First-principles data

- TaNi5 (C2/m): optB86b-vdW theoretical bandgap energy 0.00 eV
- NbIrPb (F-43m): rSCAN formation energy per atom -0.29 eV atom⁻¹
- YTaN2 (P63/mmc): HSE06 hybrid DFT C33 555.5 GPa, C44 185.1 GPa, Hill-averaged Poisson ratio 0.220, speed of sound (longitudinal, polycrystalline) 7.043 km/s, polycrystalline shear wave velocity 4.221 km/s, θD^el 608.6 K
- GaAlS2Se (Cm): PET-OMAD-S (machine-learned potential) formation energy per atom -0.80 eV atom⁻¹
- Hf2Zr2P (P-3m1): rMS-RPBEl average DOS within approximately ±0.2 eV of the Fermi level 0.878 states/eV per atom
- MoSTe (Cm), +3% uniaxial strain along [010]: DD-r2SCANH theoretical direct band gap 1.426 eV
- ZrNi2Si2 (I4/mmm), -0.75% biaxial strain in the (110) plane: r2SCAN meta-GGA (remark: without LO-TO splitting) ω_max(Γ) 503 cm⁻¹
- GaAlS3 (R32): r2SCAN0 theoretical bandgap energy 3.21 eV
- SnSiSe4 (I-4): r2SCAN meta-GGA CBM effective mass 0.81 m_0
- Al2BP2As (P3m1): r2SCAN meta-GGA hole effective mass (harmonic mean over directions) 0.284 m_0
- Cu2SnS3 (Imm2), -2% biaxial strain in the (001) plane: rSCAN average DOS within approximately ±0.2 eV of the Fermi level 0.036 states/eV per atom
- Sn2Ge2SSe3 (R3m), +1.5% uniaxial strain along [11-20]: r2SCAN meta-GGA E(ε) − E(0) 0.845 meV per atom, longitudinal stress in uniaxial tension (+) or compression (−) 0.716 GPa
- Sr4In6O12Te (I-43m): GGA-PBEsol extraordinary minus ordinary refractive index 0.000
- Ta2HfSi2C5 (P3m1): OFR2 average volume per atom 12.9 Å^3/atom
- indium phosphate (I41/amd): GGA-PBEsol formation energy per atom -2.08 eV atom⁻¹
- Cs2SrCaBr6 (Fm-3m): DFT-LDA (remark: doubtful: it includes the strain energy of another functional's geometry) formation energy per atom -2.25 eV atom⁻¹
- BaSrAl3GaO8 (P3): rMS-RPBEl CBM effective mass 0.41 m_0
- TaTiC2 (Pmmn): r2SCAN meta-GGA formation energy per atom -0.94 eV atom⁻¹
- BSiSbN4 (R3), on the lattice of BSiPN4: DFT-LDA theoretical bandgap energy 3.54 eV
- BaCa2Br6 (P-31m): GGA-PBEsol G_Hill 7.09 GPa, Young's modulus E in the Hill approximation 19.14 GPa, C11 33.28 GPa, C12 19.61 GPa, C13 17.19 GPa
- V3InC2 (P63/mmc): PET-MAD-S 1.6 (machine-learned potential) formation energy per atom -0.54 eV atom⁻¹
- Na3HCl2 (P-3m1): r2SCAN meta-GGA formation energy per atom -1.46 eV atom⁻¹
- H3SBr (R3m), -1.5% uniaxial strain along [1-100]: optB88-vdW (remark: without LO-TO splitting) ω_max(Γ) 2178 cm⁻¹
- AlSbO4 (Cmcm): evGW@r2SCAN theoretical direct band gap 4.452 eV
- CrGaV2O8 (C2/m): rVV10 (remark: doubtful: it includes the strain energy of another functional's geometry) formation energy per atom -2.29 eV atom⁻¹
- ScIn2AlN4 (R-3m), at 2 GPa: PET-OMAD-S (machine-learned potential) average volume per atom 11.0 Å^3/atom
- AgLiCdO2 (P3m1): WC average DOS within approximately ±0.2 eV of the Fermi level 0.426 states/eV per atom
- TiPdAs (P-62m): r2SCAN+SOC magnetic moment 0.24 Bohr magnetons per atom
- Sc3CoIn2 (P4/mmm), +1.2% biaxial strain in the (110) plane: HSE06 hybrid DFT (remark: doubtful) spin polarisation of the electronic states near the Fermi level 7.43 %
- PdPtH6 (R-3), +0.8% biaxial strain in the (10-10) plane: DFT-LDA average volume per atom 7.7 Å^3/atom
- Ca2AgCuAs2 (P-6m2): r2SCAN0 theoretical direct band gap 1.613 eV
- HfSnS2 (R-3m): HISS (remark: without LO-TO splitting) ω_max(Γ) 359 cm⁻¹